Relaxed structures from a DFT study of an ordered monolayer of the phosphonic acid C12H27O3P (R-PO(OH)2 → RPO3H* + H*, R = dodecyl, H* on a surface anion) on bare AlN(10-10)

They can include metastable forms, forms that only their symmetry keeps from distorting, and reference structures, such as a clean host or a free molecule. Many lattices were held, and may come from another functional. Learned potentials proposed many of the starting structures, and made any amorphous part.

A slab (40 Al, 24 C, 54 H, 40 N, 6 O and 2 P atoms), relaxed in rev-vdW-DF2 with the first 40 atoms held:
166
Lattice="-1.9475 10.235 0 -7.8182 1.4622 0 0 0 48" pbc="T T F"
N -2.256 0.931 1
N -7.336 3.856 1
N -4.598 5.318 1
N -1.861 6.78 1
N -6.941 9.704 1
Al -6.512 2.313 1.201
Al -3.774 3.775 1.201
Al -1.037 5.237 1.201
Al -6.117 8.161 1.201
Al -3.379 9.623 1.201
Al -1.162 2.178 1.763
N -4.794 2.39 1.84
N -2.057 3.852 1.84
Al -6.243 5.102 1.763
Al -3.505 6.564 1.763
N -7.137 6.777 1.84
N -4.399 8.239 1.84
Al -8.585 9.489 1.763
Al -5.847 10.951 1.763
N -9.48 11.163 1.84
N -0.898 1.683 3.64
N -5.979 4.608 3.64
N -3.241 6.07 3.64
N -8.321 8.994 3.64
N -5.583 10.456 3.64
Al -0.01 0.019 3.68
Al -5.09 2.944 3.68
Al -2.352 4.406 3.68
Al -7.433 7.33 3.68
Al -4.695 8.792 3.68
Al -2.541 1.465 4.512
N -6.175 1.681 4.535
N -3.437 3.143 4.535
Al -7.621 4.389 4.512
Al -4.884 5.851 4.512
N -8.517 6.067 4.535
Al -2.146 7.314 4.512
N -5.78 7.529 4.535
N -3.042 8.991 4.535
Al -7.226 10.238 4.512
N -2.283 0.953 6.333
Al -6.46 2.199 6.341
N -7.358 3.871 6.321
N -4.61 5.344 6.349
Al -8.793 6.593 6.339
N -1.865 6.809 6.325
Al -6.05 8.056 6.347
Al -3.331 9.518 6.349
N -6.94 9.73 6.329
Al -3.716 3.655 6.356
Al -1.192 2.21 7.225
N -4.831 2.411 7.245
N -2.063 3.898 7.228
Al -6.27 5.102 7.217
Al -3.496 6.598 7.226
N -7.136 6.792 7.236
Al -8.584 9.519 7.22
N -9.5 11.183 7.237
Al -3.916 0.742 7.269
N -4.415 8.267 7.285
Al -0.031 0.039 9.022
N -0.925 1.688 9.003
Al -7.423 7.32 9.023
N -8.282 8.988 8.998
Al -5.056 2.929 9.081
Al -2.369 4.361 9.064
N -6.018 4.577 9.057
N -3.193 6.084 9.056
Al -4.689 8.814 9.103
N -5.59 10.462 9.103
Al -4.867 5.818 9.73
N -6.191 1.666 9.895
N -3.464 3.187 9.887
N -8.502 6.056 9.871
Al -2.076 7.326 9.948
N -5.734 7.449 9.94
N -3.007 8.959 9.906
Al -2.586 1.579 9.974
Al -7.678 4.368 9.95
Al -7.248 10.243 9.965
H -6.403 1.869 10.894
H -8.574 6.338 10.868
H -6.032 7.613 10.933
H -3.06 9.288 10.891
O -2.059 1.064 11.578
O -7.706 3.89 11.642
O -1.624 6.971 11.605
O -7.221 9.705 11.639
P -0.729 1.312 12.393
O -7.303 7.282 12.38
P -8.057 8.587 12.381
O -7.753 1.508 12.523
H -2.795 3.15 12.794
H -1.495 4.143 13.479
C -2.168 3.294 13.693
H -2.459 6.523 13.788
H -8.764 10.302 13.792
C -1.308 2.042 13.93
C -8.516 9.245 13.987
H -4.726 2.391 14.154
H -1.887 1.241 14.426
H -0.439 2.267 14.57
C -1.912 7.047 14.591
H -3.155 8.811 14.597
H -7.628 9.212 14.64
H -3.539 4.628 14.653
H -4.658 6.823 14.776
C -3.093 3.641 14.862
C -4.242 2.656 15.115
H -1.572 6.263 15.289
C -2.907 7.98 15.287
H -3.864 1.708 15.546
H -6.97 2.034 15.506
H -5.671 4.198 15.581
C -4.186 7.243 15.687
H -2.502 3.765 15.792
H -5.504 8.963 15.802
H -6.959 6.926 15.887
C -5.28 3.275 16.054
H -2.438 8.443 16.175
H -3.924 6.375 16.322
C -6.463 2.38 16.427
C -5.216 8.094 16.428
H -1.407 0.558 16.731
H -7.739 4.074 16.838
C -6.464 7.291 16.809
H -6.1 1.466 16.936
H -4.774 3.609 16.982
H -7.832 8.949 17.096
H -1.313 5.287 17.219
C -7.458 3.12 17.327
H -4.757 8.516 17.342
H -6.148 6.384 17.361
C -0.915 0.886 17.667
C -7.47 8.067 17.661
H -2.148 2.641 17.933
H -5.637 10.88 17.912
C -8.666 7.223 18.106
H -2.246 7.407 18.234
H -2.604 10.195 18.218
H -6.948 3.409 18.267
H -3.559 5.252 18.35
C -1.901 1.717 18.492
H -6.957 8.471 18.555
H -8.31 6.387 18.739
C -3.196 0.983 18.843
C -1.913 6.557 18.862
H -4.43 2.741 19.067
H -7.936 10.97 19.13
C -3.13 5.72 19.258
H -4.531 7.364 19.319
H -1.405 2.052 19.424
H -5.892 5.227 19.436
H -4.903 10.297 19.412
C -4.176 1.837 19.65
H -1.464 7.007 19.768
H -2.808 4.882 19.906
C -5.458 1.093 20.026
C -4.22 6.524 19.968
C -5.442 5.681 20.335
H -6.151 1.738 20.59
H -3.674 2.199 20.566
H -7.183 10.446 20.651
H -6.221 6.285 20.827
H -3.797 6.985 20.88
H -5.169 4.86 21.017
